Calculated properties

Within HSE06, a C DB with three Si nearest neighbours near the interface of SiO2/4H-SiC, polar faces (0.8 Å into the 4H-SiC from interface 2, the C face, (000-1), of 4H-SiC against SiO2, total charge +1, reaction: among the atoms of C-H + H on an anion, a step that breaks C-H and C-H and forms H-H) (remark: one path at one site in one model; a more direct path may be much lower; a higher saddle may be missing; this method missed its lab check) is found to have an energy of the transition state relative to the neutral dangling bond alone, H2 in the gas and a hole at the valence edge of 4H-SiC of 1.11 eV.
a Si dangling bond (backed by three C) near the interface of Al2O3 on 4H-SiC(0001) (0.9 Å into the 4H-SiC from interface 1, the Si face, (0001), of 4H-SiC against Al2O3, total charge +1, reaction: among the atoms of Si-H + H in a bond of the channel, a step that breaks C-H, Si-H and Al-O and forms O-H) was studied in HISS (remark: one path at one site in one model; a more direct path may be much lower; an end point may not be fully relaxed; more than one step, with one saddle converged; not checked against measurements), where its energy of the transition state relative to the neutral dangling bond alone, H2 in the gas and a hole at the valence edge of 4H-SiC equals -1.37 eV.